otherwise H-covered Si(110), reaction SiH3CH3(g) → SiH2CH3* + H* (dissociative adsorption) at two bonded surface atoms (bare Si and bare Si), 1.25 nm² cell / transition-state theory on HSE06-D3(BJ)//r2SCAN+rVV10 with a ωB97M-V cluster correction (remark: r2SCAN+rVV10 missed its lab check on barriers) / log10 of the rate in s⁻¹ per unoccupied site for gas-phase reactant at 1 Torr crossing the barrier at 400 °C: 1.4 / log10 of the rate in s⁻¹ per unoccupied site for gas-phase reactant at 1 Torr crossing the barrier at 600 °C: 1.4 / log10 of the rate in s⁻¹ per unoccupied site for gas-phase reactant at 1 Torr crossing the barrier at 800 °C: 1.5 / log10 of the rate in s⁻¹ per unoccupied site for gas-phase reactant at 1 Torr crossing the barrier at 1000 °C: 1.6 / log10 of the rate coefficient in s⁻¹ for crossing the barrier out of the adsorbed state at 400 °C: 8.7 / log10 of the rate coefficient in s⁻¹ for crossing the barrier out of the adsorbed state at 600 °C: 9.5
α-cristobalite SiO₂(101) surface with a single-silanol density of 4.9 nm⁻², reaction O-SiH(NMe2)2* + H2O2 → O-Si(NMe2)2(OH)* + H2O (oxidant's insertion; following O-H* + SiH(NMe2)3 → O-SiH(NMe2)2* + HNMe2; the grafted Si is bonded to one O of the surface), 1.63 nm² cell / transition-state theory on ωB97M-V//r2SCAN+rVV10 with a CCSD(T) cluster correction (remark: not checked against measurements) / log10 of the rate in s⁻¹ per unoccupied site for gas-phase reactant at 1 Torr crossing the barrier at 100 °C: -6.4 / log10 of the rate in s⁻¹ per unoccupied site for gas-phase reactant at 1 Torr crossing the barrier at 200 °C: -4.7 / log10 of the rate in s⁻¹ per unoccupied site for gas-phase reactant at 1 Torr crossing the barrier at 300 °C: -3.5 / log10 of the rate in s⁻¹ per unoccupied site for gas-phase reactant at 1 Torr crossing the barrier at 400 °C: -2.7 / log10 of the rate coefficient in s⁻¹ for crossing the barrier out of the adsorbed state at 100 °C: -4.1 / log10 of the rate coefficient in s⁻¹ for crossing the barrier out of the adsorbed state at 200 °C: -0.4